Computed values

compound, system, functional, remark, result
Ge(111) with a single hydrogen atom chemisorbed on each first-layer germanium atom, "etch step (*Ge)SiHF2 → *GeH + SiF2(g) (SiF2 leaving), supercell cross-section 1.25 nm²", transition-state theory on HSE06-D3(BJ)//r2SCAN+rVV10 with a CCSD(T) cluster correction, r2SCAN+rVV10 missed its lab check on barriers, log10 of the rate constant of crossing the barrier in s⁻¹ (25 °C) -30.7; log10 of the rate constant of crossing the barrier in s⁻¹ (250 °C) -11.9; log10 of the rate constant of crossing the barrier in s⁻¹ (600 °C) -1.9
c-indium oxide, "point defect Os_In, charge +3, spin 1, on the In site with 6 O at a mean 2.19 Å, about C2 symmetry, nucleus: O with 1 Os at 2.08 Å and 3 In at 2.16 to 2.30 Å, 2.08 Å from the atom with the most spin, mean of 2 alike", HSE, -, principal ¹⁷O hyperfine value (smallest in size) -3.01 MHz; principal ¹⁷O hyperfine value (middle in size) 3.61 MHz; principal ¹⁷O hyperfine value (largest in size) 5.39 MHz; core-polarization part of the isotropic ¹⁷O hyperfine coupling 0.27 MHz